{"formula": "loss of one O atom from adsorbed MoOCl4 to the Mo(321) surface, leaving MoCl4* and O*, at a CO precoverage of 7.2 per nm²", "case": "slab cell with a surface area of 1.11 nm²", "xc": "optB88-vdW//rev-vdW-DF2", "remark": "the same calculation in rev-vdW-DF2 missed its lab check on clean surfaces' barriers; the saddle has no imaginary mode on a rigid slab; the layer rearranges into a higher form than its reference, and a lower one may exist; any barrier to entering the layer is left out; further bonds break past the saddle", "transition-state energy relative to the gas-phase reactant [eV]": -4.46}
{"formula": "formation of 2 NH2* from N2H4* on Ir(211) with acac preadsorbed at an areal density of 1.6 nm⁻²", "case": "1.82 nm² cell, acac: acetylacetonate", "xc": "rev-vdW-DF2", "remark": "this method missed its lab check on clean surfaces' barriers; the layer has a lower arrangement that the search missed; the layer rearranges into a higher form than its reference, and a lower one may exist; the search may have missed a lower arrangement of the layer; any barrier to entering the layer is left out", "transition-state energy relative to the gas-phase reactant [eV]": -1.81}
{"formula": "reaction Ru(C6H6)(tmm)* → Ru(CH2C(CH)CH2)(C6H6)* + H* on Ru(0001) precovered with 7.5 NH per nm²", "case": "1.59 nm² cell, tmm: trimethylenemethane", "xc": "RPBE//rev-vdW-DF2", "remark": "the layer has a lower arrangement that the search missed; any barrier to entering the layer is left out", "transition-state energy relative to the gas-phase reactant [eV]": 1.89}
{"formula": "reaction Ti(N(CH3)2)2Cl2* → Ti(N(CH3)2)Cl2* + N(CH3)2* on Si-terminated C54-TiSi2(111) precovered with 17.6 Ti per nm²", "case": "slab cell with a surface area of 1.36 nm²", "xc": "r2SCAN+rVV10//rev-vdW-DF2", "remark": "the same calculation in rev-vdW-DF2 missed its lab check on clean surfaces' barriers; the program warned about an electronic state", "transition-state energy relative to the gas-phase reactant [eV]": -4.54, "E_TS(covered) − E_TS(clean), both relative to the gas phase [eV]": -3.02}
{"formula": "Si3H8* → SiH3SiHSiH3* + H* over Si-terminated TaSi2(10-12) in the presence of 3.9 N(CH3)2 per nm²", "case": "slab cell with a surface area of 1.53 nm²", "xc": "RPBE//rev-vdW-DF2", "remark": "the saddle has no imaginary mode on a rigid slab; the layer rearranges into a higher form than its reference, and a lower one may exist; the saddle is mainly another motion than the bond's breaking", "transition-state energy relative to the gas-phase reactant [eV]": 2.26}
{"formula": "reaction Rh(acac)(cod)* → Rh(acac)* + cod* on Rh(211) precovered with 7.9 O per nm²", "case": "1.78 nm² cell, acac: acetylacetonate, cod: 1,5-cyclooctadiene", "xc": "RPBE//rev-vdW-DF2", "remark": "the surface itself rearranges; any barrier to entering the layer is left out; DFT didn't follow the whole path", "transition-state energy relative to the gas-phase reactant [eV]": 1.89}
{"formula": "reaction Sc(MeCp)3* → Sc(cyclo[C(CH2)CHCHCHCH])(MeCp)2* + H* on Al/Sc-terminated Al3Sc(111) precovered with 3.4 C2H5 per nm²", "case": "slab cell with a surface area of 2.03 nm²", "xc": "rev-vdW-DF2", "remark": "this method missed its lab check on clean surfaces' barriers; the surface itself rearranges; the layer rearranges into a higher form than its reference, and a lower one may exist; any barrier to entering the layer is left out", "transition-state energy relative to the gas-phase reactant [eV]": 0.27}
{"formula": "reaction Co(tmeda)Cl2* → CoCl2* + tmeda* on Si-terminated CoSi2(111) precovered with 2.7 N(CH3)2 per nm²", "case": "1.49 nm² cell, tmeda: tetramethylethylenediamine", "xc": "RPBE//rev-vdW-DF2", "remark": "DFT didn't follow the whole path; further bonds break past the saddle; the top lies below the separated reactants or products", "transition-state energy relative to the gas-phase reactant [eV]": 0.86}